Within DFT (r2SCAN), an O atom (of a hydroxyl; neighbours Ga at 1.90 Å (which has 4 O), Ga at 2.06 Å (5 O); H at 1.002 Å; 1.0 Å from the defect) at an O vacancy holding two H (charge +2; as one H on metal and a hydroxyl; the missing O was bonded to 1 Ga and 2 Zn; nearest metals Ga at 2.1 Å, Zn at 2.2 Å, Zn at 2.5 Å, Zn at 3.3 Å and Ga at 3.9 Å) in amorphous InGaZnO4 of low density (5.53 g/cm³) (remark: such values missed their lab check; a learned potential made the glass; the sign means little, as η is near 1) is found to have a quadrupole coupling C_Q of ¹⁷O of 4.92 MHz and a field-gradient asymmetry η of 0.81.